First-principles data

We ran HSE06 on Sn<sub>2</sub>BiPSe<sub>5</sub> (Cmc2<sub>1</sub>, No. 36) and found that its theoretical band gap E<sub>g</sub> is 0.00 eV. When In2Si2O7 (C2/m) (+2% uniaxial strain along [001]) is calculated with PBEsol, the elastic strain energy is 2.052 meV atom⁻¹ and the uniaxial normal stress (compression negative) is 2.936 GPa. When C8H9FN2O3 (P-1) is calculated with LDA (remark: doubtful: it includes the strain energy of another functional's geometry), the ΔE<sub>f</sub> is -0.56 eV atom⁻¹. When Lu<sub>2</sub>Co<sub>3</sub>NiSi<sub>4</sub> (C222, No. 21) is calculated with PET-OMat-S (machine-learned potential), the G<sub>Hill</sub> is 82.90 GPa, the modulus of elasticity (Hill average) is 209.1 GPa, the VRH Poisson's ratio is 0.261, the longitudinal sound speed in the polycrystalline material is 5.625 km/s, the polycrystalline transverse sound velocity is 3.197 km/s and the Debye temperature Θ<sub>D</sub> from the average sound velocity is 436.1 K. When TaMnAl<sub>2</sub> (P4/mmm, No. 123) (keeping the VMnAl<sub>2</sub> lattice) is calculated with PET-OMat-S (machine-learned potential), the incompressibility is 174 GPa. When MnFe<sub>2</sub>PtNi<sub>4</sub> (P4/mmm, No. 123) is calculated with mBEEF, the net spin moment is 1.60 Bohr magnetons per atom. When Pt<sub>3</sub>GeS<sub>4</sub> (Pmm2, No. 25) is calculated with N12, the density of states within about 0.2 eV of the Fermi energy is 0.522 states/eV per atom. When HfMoSeTe<sub>3</sub> (P-6m2, No. 187) is calculated with LDA (remark: doubtful: it includes the strain energy of another functional's geometry), the ΔE<sub>f</sub> is -0.57 eV atom⁻¹. We ran r²SCAN on CdRhTe (F-43m, No. 216) (remark: without LO-TO splitting) and found that its highest-frequency Γ mode without LO–TO splitting is 143 cm-1. We ran PBEsol on Zn<sub>2</sub>Sn<sub>2</sub>HgTe<sub>5</sub> (P1, No. 1) and found that its ρ is 6.711 g/cm^3, its mean nearest-neighbor separation is 2.719 angstrom, its lattice constant a is 6.611 angstrom, its b lattice parameter is 7.043 angstrom, its unit cell dimension c is 7.542 angstrom and its mean bond length between the Zn site and its 6 nearest neighbours is 3.102 angstrom. We ran PET-OMat-S (machine-learned potential) on Ba<sub>2</sub>TiBiSe<sub>6</sub> (R-3, No. 148) and found that its ΔE<sub>f</sub> is -1.12 eV atom⁻¹. When Ge<sub>2</sub>O<sub>3</sub>H<sub>2</sub> (R-3, No. 148) is calculated with HSE06+D3, the ρ is 3.319 g/cm^3, the mean nearest-neighbor separation is 1.608 angstrom, the unit cell dimension c is 16.07 angstrom and the mean bond length between the Ge site and its 4 nearest neighbours is 1.688 angstrom.